compound  system  theory  remark  ionic contribution to the polarization based on formal charges [μC/cm²]
rutile-phase TiO2 containing 1 N and 1 F in place of O atoms per 16 formula units  lowest arrangement found, stress-free, space group Fmm2, the ideal rutile cell's axes a ≤ b  DFT (LDA)  not checked against measurements; functionals disagree on how polar it is; the cell is polar, so this may be a frozen ferroelectric's response; undoped rutile TiO2 comes out much too soft; includes local shifts around the defects  3.7